First-principles data

## one W atom on free-standing pristine monolayer 1H-WSe$_{2}$, at 6% biaxial tension, in the ground-state configuration
r²SCAN+rVV10 results
distance from the sheet's mid-plane: 0.00 Å
Bader charge of W: 0.97 e
Hirshfeld moment of W: 0.02 μB
net spin moment: 0 μB
shortest W-Se distance: 2.55 Å
shortest W-W distance: 2.63 Å

## lone cesium adatom on suspended monolayer graphene with a single C vacancy whose 3 bordering atoms are all nitrogen substitutionals, as adsorbed
r²SCAN+rVV10 results
remark: this method missed its lab check
distance from the sheet's mid-plane: 2.51 Å

## one Pd atom on free-standing pristine monolayer h-BN, at the transition state for passing through
r²SCAN+rVV10 results
distance from the sheet's mid-plane: 0.38 Å
Bader charge of Pd: -0.03 e
Hirshfeld moment of Pd: 0.00 μB
net spin moment: 0 μB
shortest Pd-B distance: 1.96 Å
shortest Pd-N distance: 1.99 Å

## one Al atom on free-standing monolayer 1H-MoSe2 with a vacancy of one Mo and all its six Se neighbours, where it lands
r²SCAN+rVV10 results
remark: this method missed its lab check
distance from the sheet's mid-plane: 0.00 Å

## lone Ti adatom on a suspended 1H-MoS$_{2}$ sheet, one layer thick, strained 4% in biaxial tension, with two nearest S vacancies on opposite surfaces, as adsorbed
r²SCAN+rVV10 results
remark: this method missed its lab check
distance from the sheet's mid-plane: 1.65 Å

## one Zr atom on free-standing pristine monolayer 1H-MoS2, where it lands
r²SCAN+rVV10 results
remark: this method missed its lab check
distance from the sheet's mid-plane: 2.72 Å

## single V atom on free-standing graphene with an O-doped divacancy (4 rim C atoms replaced by O), at the saddle point for penetration through the sheet
r²SCAN+rVV10 results
distance from the sheet's mid-plane: 0.00 Å
Bader charge of V: 1.13 e
shortest V-O distance: 1.97 Å
deformation energy of the sheet: 0.55 eV

## pristine monolayer hexagonal BN (h-BN), free-standing, with a single zinc atom on it, at the saddle point for penetration through the sheet
r²SCAN+rVV10 results
distance from the sheet's mid-plane: 0.30 Å
Bader charge of Zn: 1.12 e
Hirshfeld moment of Zn: 0.00 μB
net spin moment: 0 μB
shortest Zn-N distance: 1.78 Å
deformation energy of the sheet: 12.01 eV

## one Ni atom on free-standing pristine monolayer 1H-WSe$_{2}$, at 2% biaxial tension, as adsorbed
r²SCAN+rVV10 results
remark: this method missed its lab check
distance from the sheet's mid-plane: 0.86 Å

## one Zr atom on a free-standing graphene membrane with an O-substituted one-ring nanopore (6 C atoms missing, 6 rim atoms replaced by O), in the ground-state configuration
r²SCAN+rVV10 results
remark: a lower state that displaces an atom of the sheet isn't counted
distance from the sheet's mid-plane: 0.40 Å
Bader charge of Zr: 2.20 e
Hirshfeld moment of Zr: 0.00 μB
net spin moment: 0 μB
shortest Zr-O distance: 1.99 Å
shortest Zr-C distance: 2.10 Å

## free-standing defect-free h-BN monolayer with one Au adatom, at 6% biaxial tensile strain, as adsorbed
r²SCAN+rVV10 results
remark: this method missed its lab check
distance from the sheet's mid-plane: 2.32 Å

## one Pt atom on free-standing pristine monolayer 1T-TiS2, at the transition state for passing through
r²SCAN+rVV10 results
distance from the sheet's mid-plane: 0.01 Å
Bader charge of Pt: -0.30 e
Hirshfeld moment of Pt: 0.00 μB
net spin moment: 0 μB
shortest Pt-S distance: 2.26 Å
shortest Pt-Ti distance: 2.38 Å

## Sc adatom on freestanding h-BN monolayer with one B vacancy and 3 O substituents on its rim, as adsorbed
r²SCAN+rVV10 results
remark: this method missed its lab check
distance from the sheet's mid-plane: 1.10 Å

## one He atom on free-standing graphene with a ten-atom hole (two fused rings) whose 8 rim atoms each carry one H, at the transition state for passing through
r²SCAN+rVV10 results
distance from the sheet's mid-plane: 0.00 Å
lateral distance from the defect's centre: 0.00 Å
Bader charge of He: -0.01 e
shortest distance from the guest He to the sheet's H: 2.16 Å
widening of the opening (mean in-plane move of the nearest atoms away from the guest): 0.01 Å
largest displacement of an atom of the sheet: 0.03 Å

## one Pt atom on free-standing monolayer 1H-MoS2 with two S vacancies, one in each face and as close as they can be, at 6% biaxial tension, where it lands
r²SCAN+rVV10 results
remark: this method missed its lab check
distance from the sheet's mid-plane: 0.47 Å

## isolated Pb atom on unsupported graphene with a tetravacancy centred on one C site, its three neighbours also missing, at the saddle point for penetration through the sheet
r²SCAN+rVV10 results
distance from the sheet's mid-plane: 0.35 Å
Bader charge of Pb: 1.12 e
Hirshfeld moment of Pb: 0.00 μB
net spin moment: 0 μB
shortest Pb-C distance: 2.29 Å
deformation energy of the sheet: 4.10 eV